Computed values

Compound, Symmetry, Method, Result
cesium potassium cadmium fluoride CsKCd₂F₆, #26, hybrid DFT (HSE06), calculated least direct gap 5.38 eV
KSbAs₂O₈, #12, hybrid DFT (HSE06), calculated least direct gap 4.24 eV; calculated band gap with spin-orbit coupling 4.08 eV